| crystal | space group | system | theory | remark | result |
|---|---|---|---|---|---|
| AgSc3N | C2/c | V_N⁰ defect, N-rich | r²SCAN | - | energy of formation 4.52 eV |
| Fe4LaRbAs4 | P4/mmm | - | r²SCAN | - | shear modulus of elasticity 30 GPa; Young's modulus of elasticity 76 GPa |
| Zr3N4 | Pnma | interstitial Cu | r²SCAN | - | ΔV on adding one Cu atom 8.2 Å³; change in total magnetization of the cell upon insertion of one Cu atom 0.00 Bohr magnetons |
| V4Zn3NdO12(3 2 1) surface | Im-3 | - | r²SCAN | perhaps lowered by a distortion | surface energy σ 1.30 J/m² |
| AuCuS | Cmcm | V_Cu⁰ defect | r²SCAN | - | net moment change per monovacancy (ΔM_vac) 0.00 Bohr magnetons |
| SnAl4Ga4Sb6Te | F-43m | no spin | r2SCAN+rVV10 | - | formation energy per atom -0.17 eV per atom |
| Hf3ZrO8 | P-1 | (11-2) surface | band alignment (HSE06, as a correction to r2SCAN) | - | CBO with respect to cubic SiC (HSE06) 2.01 eV; HSE06 valence band offset (hole barrier) from cubic SiC 1.33 eV; min(CBO, VBO) vs. cubic SiC (HSE06, most stable face) 1.33 eV |
| SnZnCu2Se2S2 | C2 | - | HSE | - | calculated band gap 0.89 eV |